Calculated properties

According to transition-state theory on HSE06-D3(BJ)//r2SCAN+rVV10 with a ωB97M-V cluster correction, the etch step (*O)2SiF2 + ClF3(g) → (*O)SiF3 + *OClF2 (ClF3 breaking the Si-O back bond; once the site has reacted with 1 HF) on α-cristobalite SiO2(101) slab terminated with F at an areal density of 4.9 nm⁻² (in-plane cell area of 1.63 nm²) (remark: r2SCAN+rVV10 missed its lab check on barriers; a lower path may exist) has a log10 of the forward rate per vacant site (s⁻¹) from the gas at a reactant partial pressure of 1 Torr and 25 °C of -12.2, a log10 of the forward rate per vacant site (s⁻¹) from the gas at a reactant partial pressure of 1 Torr and 250 °C of -6.8, a log10 of the forward rate per vacant site (s⁻¹) from the gas at a reactant partial pressure of 1 Torr and 600 °C of -3.8, a log10 of the rate constant in s⁻¹ for passage from the adsorbed state through the TS at 25 °C of -5.0, a log10 of the rate constant in s⁻¹ for passage from the adsorbed state through the TS at 250 °C of 1.8 and a log10 of the rate constant in s⁻¹ for passage from the adsorbed state through the TS at 600 °C of 5.5.